Simulation summary

monoclinic Ga$_3$AlN$_3$As (Pm), -2.4% biaxial strain in the (001) plane by SevenNet-0 (machine-learned potential) (remark: doubtful: it relaxed to a cell whose proportions differ from the given one's by over 8%) -> atomic volume 14.8 Å³ per atom
tetragonal YInN$_2$ (I4$_1$/amd), on the lattice of ScInN2 by r²SCAN -> ⟨d$_{NN}$⟩ 2.266 Å, average Y-site bond length (6 nearest neighbors) 2.306 Å